Formula  Symmetry  Case  Method  Result  measured
Ti3TaN4  Pm-3m  -  the bands' velocities (r2SCAN, with PBEsol's spin-orbit correction)  r2SCAN plasma energy including any spin-orbit correction 8.49 eV  -
cubic AlSb  -  temperature: 300  r2SCAN+rVV10  lattice contribution to the c-axis thermal conductivity at room temperature from Boltzmann transport theory at the r2SCAN level 56.14 W m⁻¹ K⁻¹  thermal conductivity 0.56 W/(cm K), or 56 W/(m K)
rock-salt GaTe  -  -  r2SCAN+rVV10  net magnetic moment μ 0.00 μB per atom  -
TiHfO4  P2/c  (010) surface plane  r²SCAN  E_surf 1.36 J/m^2  -
Tl4Ge8S3  R-3m  wavelength: 850, thickness: 1500, diameter: 20, bias: 2, gap: G0W0, bands: hse06  AMSET (on HSE06's bands)  photodiode electron mobility μn 569.0 cm² V⁻¹ s⁻¹; hole mobility in the photodiode 52.0 cm² V⁻¹ s⁻¹  -
Zn3Cu5Pt  Imm2  -  r²SCAN  ΔHf -0.18 eV atom⁻¹  -
SnSr3S4  R3m  -  r²SCAN  density ρ 3.85 g/cm3; energy above the lowest-energy combination of other phases 3 meV per atom; crystal binding energy relative to isolated atoms 4.53 eV atom⁻¹  -
V3Nb5Ba2O11N  Amm2  -  r²SCAN  atomic volume 12.3 A^3/atom  -